Calculated properties

MEAM (force field) gives cubic elemental iron (space group Fm-3m) a Voigt–Reuss–Hill shear modulus of 42.90 GPa, a polycrystalline Young's modulus (Hill) of 118.8 GPa, a C11 of 193.4 GPa, a C12 of 162.0 GPa, a C44 of 81.80 GPa and a VRH Poisson's ratio of 0.385. When Fe (Im-3m) is measured, the shear modulus is 80 GPa (average value for common material) and the Poisson's ratio is 0.28 (welded). When Fe (α, Im-3m) is measured, the Young's modulus is 200 GPa.
SevenNet-l3i5 (machine-learned potential) predicts that orthorhombic NiCo2TiSi2 (space group Pmn2_1) has a Voigt–Reuss–Hill shear modulus of 58.22 GPa and a polycrystalline Young's modulus (Hill) of 158.1 GPa.
EAM (force field) predicts that tetragonal Ni3Co3Cu2 (space group P4mm) has a Voigt–Reuss–Hill shear modulus of 72.27 GPa, a polycrystalline Young's modulus (Hill) of 189.6 GPa, a C11 of 220.5 GPa, a C12 of 142.0 GPa, a C13 of 141.9 GPa and a C33 of 219.9 GPa.
Stillinger-Weber (force field) predicts that HgZn2S2Se (space group Imm2) has a Voigt–Reuss–Hill shear modulus of 23.36 GPa and a polycrystalline Young's modulus (Hill) of 63.32 GPa.